Computed values

## TiOF2 in P-6m2
r2SCAN results
volume: 15.1 Å³/atom